First-principles data

## Cu3Pd9La (C2/m, No. 12)
DFT (r2SCAN) results
electron occupation of the 3d subshell per copper atom: 9.7
barycentre of the filled part of the Cu 3d band referenced to the Fermi energy: -2.26 eV

## CsCp (Pnma, No. 62)
r2SCAN+rVV10 results
electron occupation of the 5p subshell per cesium atom: 6.0
mean energy of the filled cesium 5p states measured from the valence band edge: -7.69 eV
electron occupation of the 2p subshell per carbon atom: 3.2
mean energy of the filled carbon 2p states measured from the valence band edge: -4.38 eV
electron occupation of the 1s subshell per hydrogen atom: 0.7
mean energy of the filled hydrogen 1s states measured from the valence band edge: -6.22 eV

## AmSr6O8 (Fm-3m, No. 225)
DFT (r2SCAN) results
electron occupation of the 6d subshell per americium atom: 1.5
mean energy of the filled americium 6d states measured from the valence band edge: -3.55 eV
electron occupation of the 5f subshell per americium atom: 5.9
mean energy of the filled americium 5f states measured from the valence band edge: -1.39 eV
electron occupation of the 2p subshell per oxygen atom: 5.2
mean energy of the filled oxygen 2p states measured from the valence band edge: -2.76 eV

## Cs3SrCu2S7C7N7 (I-42m, No. 121)
DFT (r2SCAN) results
electron occupation of the 5p subshell per cesium atom: 6.0
mean energy of the filled cesium 5p states measured from the valence band edge: -8.20 eV
electron occupation of the 3d subshell per copper atom: 9.8
mean energy of the filled copper 3d states measured from the valence band edge: -1.15 eV
electron occupation of the 2p subshell per carbon atom: 2.2
mean energy of the filled carbon 2p states measured from the valence band edge: -4.91 eV

## CeNiGe (P63/mmc)
DFT (r2SCAN) results
electron occupation of the 4s subshell per germanium atom: 1.3
mean energy of the filled germanium 4s states measured from the valence band edge: -8.56 eV
electron occupation of the 4p subshell per germanium atom: 3.0
mean energy of the filled germanium 4p states measured from the valence band edge: -2.34 eV

## MnTi2Ge2 (P4/mbm, No. 127)
DFT (r2SCAN) results
electron occupation of the 4p subshell per germanium atom: 3.2
barycentre of the filled part of the Ge 4p band referenced to the Fermi energy: -3.58 eV

## Ra3Si2B6O16 (P-1, No. 2)
DFT (r2SCAN) results
electron occupation of the 3p subshell per silicon atom: 1.0
mean energy of the filled silicon 3p states measured from the valence band edge: -5.18 eV
electron occupation of the 2p subshell per boron atom: 1.1
mean energy of the filled boron 2p states measured from the valence band edge: -5.45 eV
electron occupation of the 2p subshell per oxygen atom: 5.1
mean energy of the filled oxygen 2p states measured from the valence band edge: -3.06 eV

## TaSrTeO6 (P-31c, No. 163)
DFT (r2SCAN) results
electron occupation of the 2p subshell per oxygen atom: 4.9
barycentre of the filled part of the O 2p band referenced to the Fermi energy: -4.85 eV

## BiInMg3 (Cmcm, No. 63)
r2SCAN+rVV10 results
electron occupation of the 6p subshell per bismuth atom: 4.5
barycentre of the filled part of the Bi 6p band referenced to the Fermi energy: -2.90 eV

## Fr2KLuCl6 (Fm-3m)
r2SCAN+rVV10 results
electron occupation of the 3p subshell per potassium atom: 6.0
mean energy of the filled potassium 3p states measured from the valence band edge: -10.73 eV
electron occupation of the 5d subshell per lutetium atom: 1.8
electron occupation of the 4f subshell per lutetium atom: 14
mean energy of the filled lutetium 4f states measured from the valence band edge: -2.19 eV
electron occupation of the 3p subshell per chlorine atom: 5.6

## Cu2PS3 (Imm2, No. 44)
DFT (r2SCAN) results
electron occupation of the 3d subshell per copper atom: 9.8
barycentre of the filled part of the Cu 3d band referenced to the Fermi energy: -1.94 eV
electron occupation of the 3p subshell per phosphorus atom: 2.9
electron occupation of the 3p subshell per sulfur atom: 4.6
barycentre of the filled part of the S 3p band referenced to the Fermi energy: -4.54 eV

## AgZr6Te2 (P-62m, No. 189)
DFT (r2SCAN) results
electron occupation of the 4d subshell per zirconium atom: 3.2
barycentre of the filled part of the Zr 4d band referenced to the Fermi energy: -1.75 eV
electron occupation of the 4d subshell per silver atom: 9.6
barycentre of the filled part of the Ag 4d band referenced to the Fermi energy: -5.86 eV
electron occupation of the 5s subshell per tellurium atom: 1.6
barycentre of the filled part of the Te 5s band referenced to the Fermi energy: -13.16 eV

## EuIrGe3 (I4mm)
DFT (r2SCAN) results
electron occupation of the 5d subshell per europium atom: 1.8
barycentre of the filled part of the Eu 5d band referenced to the Fermi energy: -3.67 eV
electron occupation of the 4f subshell per europium atom: 6.8
barycentre of the filled part of the Eu 4f band referenced to the Fermi energy: -0.41 eV
electron occupation of the 5d subshell per iridium atom: 8.1
barycentre of the filled part of the Ir 5d band referenced to the Fermi energy: -3.24 eV

## MnVTi (Imma, No. 74)
DFT (r2SCAN) results
electron occupation of the 3d subshell per titanium atom: 2.9
barycentre of the filled part of the Ti 3d band referenced to the Fermi energy: -1.38 eV
electron occupation of the 3d subshell per vanadium atom: 4.0
barycentre of the filled part of the V 3d band referenced to the Fermi energy: -1.73 eV
electron occupation of the 3d subshell per manganese atom: 5.8
barycentre of the filled part of the Mn 3d band referenced to the Fermi energy: -2.20 eV

## Ga2Pd2Sm (I4/mmm, No. 139)
DFT (r2SCAN) results
electron occupation of the 4p subshell per gallium atom: 2.3
barycentre of the filled part of the Ga 4p band referenced to the Fermi energy: -2.85 eV

## Zn3Pt4Ti2 (C2/m, No. 12)
DFT (r2SCAN) results
electron occupation of the 3d subshell per titanium atom: 3.0
barycentre of the filled part of the Ti 3d band referenced to the Fermi energy: -2.84 eV
electron occupation of the 5d subshell per platinum atom: 9.1
barycentre of the filled part of the Pt 5d band referenced to the Fermi energy: -4.16 eV
electron occupation of the 3d subshell per zinc atom: 10
barycentre of the filled part of the Zn 3d band referenced to the Fermi energy: -7.85 eV

## ZnCdGe2As4 (I-4, No. 82)
DFT (r2SCAN) results
electron occupation of the 4p subshell per germanium atom: 2.4
electron occupation of the 4s subshell per arsenic atom: 1.7
mean energy of the filled arsenic 4s states measured from the valence band edge: -10.96 eV
electron occupation of the 4p subshell per arsenic atom: 3.9
mean energy of the filled arsenic 4p states measured from the valence band edge: -2.90 eV

## BaSbS2F (P4/nmm, No. 129)
DFT (r2SCAN) results
electron occupation of the 5p subshell per barium atom: 6.0
mean energy of the filled barium 5p states measured from the valence band edge: -11.76 eV
electron occupation of the 5s subshell per antimony atom: 1.9
mean energy of the filled antimony 5s states measured from the valence band edge: -8.57 eV
electron occupation of the 5p subshell per antimony atom: 2.0
mean energy of the filled antimony 5p states measured from the valence band edge: -3.50 eV

## NaDyPd6O8 (Pm-3)
DFT (r2SCAN) results
electron occupation of the 5d subshell per dysprosium atom: 1.3
barycentre of the filled part of the Dy 5d band referenced to the Fermi energy: -4.93 eV
electron occupation of the 4d subshell per palladium atom: 8.6
barycentre of the filled part of the Pd 4d band referenced to the Fermi energy: -3.10 eV
electron occupation of the 2p subshell per oxygen atom: 4.9
barycentre of the filled part of the O 2p band referenced to the Fermi energy: -4.95 eV

## AlGa3Au4Ca2 (P-4m2, No. 115)
DFT (r2SCAN) results
electron occupation of the 5d subshell per gold atom: 9.6
barycentre of the filled part of the Au 5d band referenced to the Fermi energy: -5.28 eV
electron occupation of the 4s subshell per gallium atom: 1.4
barycentre of the filled part of the Ga 4s band referenced to the Fermi energy: -6.58 eV
electron occupation of the 4p subshell per gallium atom: 2.6
barycentre of the filled part of the Ga 4p band referenced to the Fermi energy: -3.18 eV

## CuRh3La2As4 (P-4m2, No. 115)
DFT (r2SCAN) results
electron occupation of the 3d subshell per copper atom: 9.7
barycentre of the filled part of the Cu 3d band referenced to the Fermi energy: -3.22 eV
electron occupation of the 4s subshell per arsenic atom: 1.5
barycentre of the filled part of the As 4s band referenced to the Fermi energy: -11.75 eV
electron occupation of the 4p subshell per arsenic atom: 3.5
barycentre of the filled part of the As 4p band referenced to the Fermi energy: -4.03 eV

## Ir2Eu2GeC (Immm, No. 71)
DFT (r2SCAN) results
electron occupation of the 4s subshell per germanium atom: 1.4
barycentre of the filled part of the Ge 4s band referenced to the Fermi energy: -9.52 eV
electron occupation of the 4p subshell per germanium atom: 2.9
barycentre of the filled part of the Ge 4p band referenced to the Fermi energy: -3.59 eV
electron occupation of the 2p subshell per carbon atom: 3.1
barycentre of the filled part of the C 2p band referenced to the Fermi energy: -4.58 eV

## AlMgCsF6 (Imma, No. 74)
DFT (r2SCAN) results
electron occupation of the 5p subshell per cesium atom: 5.9
mean energy of the filled cesium 5p states measured from the valence band edge: -4.38 eV
electron occupation of the 3p subshell per aluminum atom: 0.5
mean energy of the filled aluminum 3p states measured from the valence band edge: -3.54 eV
electron occupation of the 2p subshell per fluorine atom: 5.8
mean energy of the filled fluorine 2p states measured from the valence band edge: -1.72 eV

## BiPt2Pd9 (P4/mmm, No. 123)
DFT (r2SCAN) results
electron occupation of the 6p subshell per bismuth atom: 2.9
barycentre of the filled part of the Bi 6p band referenced to the Fermi energy: -4.61 eV